Calculated properties

r2SCAN+rVV10 gives an O atom (bonded to 3 Rh of the surface; one of 2 alike) of the adsorbed product of the step O2 → O* + O* (O2 dissociates at its O-O bond) on bare Rh(111) (coverage 1.01 per nm²) (remark: the product may have lower forms) a d(O–Rh_surf) of 1.98 angstrom and a height above the topmost non-hydrogen atom of the adsorbate-free surface of 1.3 angstrom.